Simulation summary

With DFT-PBEsol, we obtain for GaCu$_2$RuSc$_4$ (R$\bar{3}$m) a calculated E$_g$ of 0.0 eV. With DFT-PBEsol, we obtain for SnTi$_3$ (Pmmn) a volume per atom of 17 Å3/atom.